First-principles data

When the SiO<sub>2</sub> cluster model Si(OSiH<sub>3</sub>)(OH)<sub>2</sub>-OSiH<sub>3</sub> in the intermediate state of its Si–O bond-breaking reaction with HF<sub>2</sub>⁻ in water (no further explicit waters, etchant at 1 mol/L, associative path; at this point: adduct) is calculated with B3LYP-D4/C-PCM, the Si-O distance (bond to the leaving group) is 1.672 Å, the Si-F distance (new bond) is 1.764 Å and the angle between the new bond and the bond to the leaving group is 90 degrees. We ran B3LYP-D4/C-PCM on the second intermediate in the aqueous cleavage of the Si-O bond of Si(OH)3-OAs(OH)2 (a cluster model of arsenic-doped oxide) by two HF (3 further explicit waters, etchant at 1 mol/L, its parts already together, associative path; at this point: adduct) and found that its Si-O distance (bond to the leaving group) is 1.851 Å, its Si-F distance (new bond) is 1.708 Å and its angle between the new bond and the bond to the leaving group is 178 degrees. When the third intermediate in the aqueous cleavage of the Si-O bond of Si(NH2)2(OH)-OSiH3 (a cluster model of silicon oxynitride) by HF with H3PO4 (3 further explicit waters, etchant at 1 mol/L, its parts already together, associative path; at this point: adduct) is calculated with B3LYP-D4/C-PCM, the Si-O distance (bond to the leaving group) is 1.735 Å, the Si-F distance (new bond) is 1.697 Å and the angle between the new bond and the bond to the leaving group is 175 degrees. We ran B3LYP-D4/C-PCM on the fourth transition state in the aqueous cleavage of the Si-O bond of Si-OH at a corner of the cube Si8O12, whose other corners bear H (a cluster model of SiO2) by water (3 further explicit waters, in pure water, associative path; at this point: Si-O breaks) and found that its Si-O distance (bond to the leaving group) is 2.281 Å and its magnitude of the imaginary frequency is 128 cm-1. We ran B3LYP-D4/C-PCM on the first transition state for hydrolysis of the Si-O bond of the SiO<sub>2</sub> cluster model Si(OSiH<sub>3</sub>)(OH)<sub>2</sub>-OSiH<sub>3</sub> in aqueous solution (no further explicit waters, etchant at 1 mol/L, associative path; at this point: Si-O forms) and found that its Si-O distance (bond to the leaving group) is 1.691 Å, its magnitude of the imaginary frequency is 89 cm-1, its Si-O distance (forming bond) is 1.981 Å and its angle between the forming bond and the bond to the leaving group is 81 degrees. When TS3 (aqueous Si–O cleavage by HF<sub>2</sub>⁻, Si(OSiH<sub>3</sub>)(OH)<sub>2</sub>-OSiH<sub>3</sub> cluster model of SiO<sub>2</sub>) (6 further explicit waters, etchant at 1 mol/L, associative path; at this point: Si-O breaks) is calculated with B3LYP-D4/C-PCM, the Si-O distance (bond to the leaving group) is 2.236 Å and the magnitude of the imaginary frequency is 118 cm-1. We ran B3LYP-D4/C-PCM on the Si(OH)<sub>2</sub>F-OSiH<sub>3</sub> cluster model of SiO<sub>2</sub> at the second transition state of silicon–oxygen bond scission by HF<sub>2</sub>⁻ in aqueous medium (2 further explicit waters, etchant at 1 mol/L, associative path; at this point: H transfer) (remark: the vibrations don't confirm a saddle) and found that its Si-O distance (bond to the leaving group) is 1.867 Å. When the fourth intermediate in the aqueous cleavage of the Si-O bond of Si(NH2)2(OH)-OSiH3 (a cluster model of silicon oxynitride) by water (helped by NH3) (3 further explicit waters, etchant at 1 mol/L, associative path; at this point: adduct) is calculated with B3LYP-D4/C-PCM, the Si-O distance (bond to the leaving group) is 1.655 Å. When INT3, cleavage of Si-O by the F⁻ ion in water, cluster SiF<sub>3</sub>-OSi(OH)<sub>3</sub> (model of SiO<sub>2</sub>) (2 further explicit waters, etchant at 1 mol/L, associative path; at this point: adduct) is calculated with B3LYP-D4/C-PCM, the Si-O distance (bond to the leaving group) is 2.273 Å. We ran B3LYP-D4/C-PCM on the SiF<sub>3</sub>-OSiH<sub>3</sub> cluster model of SiO<sub>2</sub> at the fourth transition state of its aqueous Si-O bond cleavage by F⁻ (2 further explicit waters, etchant at 1 mol/L, associative path; at this point: Si-O breaks) and found that its Si-O distance (bond to the leaving group) is 2.681 Å and its magnitude of the imaginary frequency is 61 cm-1. When the Si(OH)<sub>2</sub>F-OSiH<sub>3</sub> cluster model of SiO<sub>2</sub> at the second transition state of silicon–oxygen bond scission by OH⁻ in aqueous medium (4 further explicit waters, etchant at 1 mol/L, associative path; at this point: Si-O breaks) is calculated with B3LYP-D4/C-PCM, the Si-O distance (bond to the leaving group) is 2.408 Å and the magnitude of the imaginary frequency is 84 cm-1. When aqueous-phase Si(OH)<sub>3</sub>-OSi(NH<sub>2</sub>)<sub>3</sub> (dash indicates the target bond, before onset of attack) is calculated with B3LYP-D4/C-PCM, the Si-O distance (bond to the leaving group) is 1.632 Å. We ran B3LYP-D4/C-PCM on the 1st intermediate of aq. Si-O cleavage by H<sub>3</sub>PO<sub>4</sub> (SiF<sub>3</sub>-OSiH<sub>3</sub>, cluster model for SiO<sub>2</sub>) (1 further explicit water, etchant at 1 mol/L, associative path; at this point: adduct) and found that its Si-O distance (bond to the leaving group) is 1.659 Å.